Q: What does r2SCAN+rVV10 give for hexagonal Cs$_2$LiP (space group P6$_3$/mmc)?
A: The density is 3.49 g/cm³, the energy above competing phases is 93 meV/atom and the cohesive energy is 2.11 eV/atom.